First-principles data

According to DFT (PBE), a monoclinic ordered Hf0.5Ti0.5O2(001) slab [No. 14] (10.4-Å-thick slab) has an ionization potential of 6.54 eV.

According to SevenNet-0 (machine-learned potential), ScGaO3 [R3c] has a volume of 11.0 Å³ per atom.

At the HSE06@PBE level, a vacancy-ordered double perovskite Rb2TeCl6(111) slab (6.1-Å-thick slab) shows an electron affinity of 3.16 eV.

According to PW91, ZrTiSi2 [Pmn21] has a density of states within about 0.2 eV of the Fermi level of 0.299 states/eV per atom.

At the DFT (r2SCAN) level, the (010) surface of Ag2InSn [P21/m] (7.4 Å film) shows a work function of 4.29 eV.

At the DFT (LDA) level, an alpha-Ga(010) slab (11.6-Å-thick slab) shows a work function of 4.49 eV. As measured, Ga (α-Ga, Cmce) has a work function of 4.35 eV.

At the DFT (PBE) level, an orthorhombic PtCo2Si6(001) slab [No. 71] (5.8-Å-thick slab) shows a work function of 4.83 eV.

At the SevenNet-0 (machine-learned potential) level, Cd3Mg3S4Se2 [P3m1] shows an elastic constant C44 of 7.30 GPa and a highest zone-centre vibration of the computed cell of 336.3 cm⁻¹.